DFT results

We ran ωB97M-V//ωB97X-D3(BJ) on the gas-phase dissociation SbHMe⁻ → SbMe + H⁻ (remark: not checked against measurements) and found that its energy of dissociation at 0 K is 2.93 eV.

We ran transition-state theory on r²SCAN+rVV10 on the etch step HF(g) → F (on 1 Al) + H (on 1 Al and 2 Ru) (HF breaking its H-F bond) on clean RuAl(110) slab (1.00 nm² cell) (remark: not checked against measurements; r2SCAN+rVV10's magnetism here may be an artefact) and found that its log10(rate/s⁻¹) per free site, from the gas at 1 Torr and 250 °C is 4.9, its log10(rate/s⁻¹) per free site, from the gas at 1 Torr and 600 °C is 4.4, its log10(k/s⁻¹) from the adsorbed state at 25 °C is 9.7, its log10(k/s⁻¹) from the adsorbed state at 250 °C is 10.7 and its log10(k/s⁻¹) from the adsorbed state at 600 °C is 11.3.